Simulation summary

crystal  system  functional  remark  result
bare Ru(0001) surface  bis(dimethylamino)dimethylsilane adsorbed, 1.01 nm² surface unit cell  r2SCAN+rVV10  -  change in the cell's dipole moment on adsorption (positive if its positive end points outward) 1.15 e Å; change in work function on adsorption -2.09 eV; zero-point correction to the adsorption energy 0.02 eV; harmonic entropy of adsorption (250 °C, 1 bar) -239 J/(mol K)
amorphous Al2O3 surface with an OH density of 7.2 nm⁻²  benzenethiol adsorbed, 1.11 nm² surface unit cell  r2SCAN+rVV10  one patch of a glass that a learned potential made; the slab has a lower form  change in the cell's dipole moment on adsorption (positive if its positive end points outward) 0.26 e Å; zero-point correction to the adsorption energy 0.05 eV; harmonic entropy of adsorption (250 °C, 1 bar) -180 J/(mol K)